Calculated properties

Mn4Cu3HoO12 (space group Im-3); r2SCAN; Curie temperature without 4f moments 303 K; mean field temperature without 4f moments 344 K; Curie Weiss temperature without 4f moments 344 K; magnon bandwidth 89 meV; spin wave stiffness 339 meV Å²; exchange stiffness 7.1 pJ/m